First-principles data

* am-InGaZnO₄, 13 O atoms (those within 4 Å of the defect) at an O vacancy holding one H (charge -1; as H on metal; the missing O was bonded to 2 Ga and 2 Zn; nearest metals Zn at 2.0 Å, Ga at 2.0 Å, Zn at 2.0 Å, Ga at 2.4 Å and Zn at 3.3 Å): DFT (r2SCAN) (remark: not checked against measurements; a learned potential made the glass; metals trap two of the electrons, and in HSE06 such forms are almost never as stable as charge +1; without the cell's charged background, about 0.2 eV higher per unit of positive charge) average initial-state O 1s BE shift vs. the same atoms in the defect-free cell -0.20 eV